Calculated properties

Cr6Ti5HfGe6 (010) surface [P21/m] by r²SCAN → WF 4.05 eV
Cr2TiZrGe2 (120) surface [Pmn21] by r²SCAN → WF 4.43 eV
WGe2 [I4/mmm], (103) surface by r²SCAN → WF 4.45 eV
Fe13Si2 (11-2) surface [P-1] by r²SCAN → WF 4.76 eV
AlCo5Si2 (114) surface [Immm] by PBEsol → WF 4.97 eV
CoFe2Sb3 (21-30) surface [P63/mmc] by r²SCAN → WF 4.31 eV
Mo4W3Nb2 (21-33) surface [P-3m1] by r²SCAN → WF 4.00 eV
Fe2AlB2 [Pbam], (110) surface by r²SCAN → WF 4.45 eV